According to HSE12s, the (010) surface plane of Hg₂MgSSe₂ (Cmc2₁) (10.9 Å slab) has a CBM depth below vacuum of 4.37 eV.